{"compound": "CeCoSi", "space_group": "P4/nmm", "method": "r2SCAN meta-GGA", "Drude plasma energy ħΩ_p [eV]": 2.99, "root mean square (RMS) electron velocity on the Fermi surface [×10⁵ m/s]": 2.71, "ρ·λ [×10⁻¹⁶ Ω m²]": 17.2, "minimum unscreened plasma frequency [eV]": 2.28, "ħω_p (max) [eV]": 3.29, "ρλ along the most favorable axis [×10⁻¹⁶ Ω m²]": 14.2}
{"compound": "Co4PdPt4", "space_group": "I4/mmm", "method": "r2SCAN meta-GGA", "bare intraband plasma frequency ħω_p [eV]": 5.52, "unscreened plasma energy (minimum over polarisation directions) [eV]": 5.33, "lowest plasmon frequency [eV]": 22.49, "−ε_1/ε_2 at 633 nm": 0.70, "percentage of solar radiation absorbed by an opaque slab [%]": 26, "visible transmittance T_vis at a film thickness of 10 nm [%]": 17}